[r²SCAN+rVV10] unsupported 6-cation-layer (110) slab cleaved from ferroelectric o-ZrO2 (Pca21), bare slab, polar direction along c (remark: not checked against measurements): tensile surface stress along the 5.08 Å in-plane lattice vector (compression negative) = -2.45 N/m, transverse surface stress (90° to the 5.08 Å cell axis, tensile > 0) = 0.71 N/m, surface shear stress magnitude along the 5.08 Å cell vector = 0.01 N/m